First-principles data

| formula | space group | system | method | result |
|---|---|---|---|---|
| 4H-SiC | P63mc | P on Si's site next to Ti on Si's site, 4H polytype, charge 0, spin 1/2, on the quasi-cubic site of Si and the quasi-cubic site of Si, about C1 symmetry | PBEsol on HSE06 geometries | total carbon spin population 0.17 electrons; total phosphorus spin population 0.03 electrons; total silicon spin population 0.25 electrons; total titanium spin population 0.56 electrons |
| monoclinic ZrO2 | P21/c | C on O's site next to Cl on O's site, charge -2, spin 1/2, on the O site with 4 Zr at a mean 2.21 Å and the O site with 3 Zr at a mean 2.09 Å, about C1 symmetry | HSE06 | total carbon spin population 0.00 electrons; total chlorine spin population 0.01 electrons; total oxygen spin population 0.28 electrons; total zirconium spin population 0.70 electrons |